First-principles data

## neutral complex [Pt(C2H3O2)(OH)3(H2O)2] in water, octahedral, singlet, ligand bound by 1 carboxyl O; ligand, in any protonation state: acetate
B3LYP-D4/C-PCM with no outer waters results
bond length from Pt to the ligand's carboxyl O: 2.065 Å
shortest bond length from Pt to hydroxide: 1.958 Å
longest bond length from Pt to hydroxide: 1.975 Å
shortest bond length from Pt to water: 2.091 Å
longest bond length from Pt to water: 2.108 Å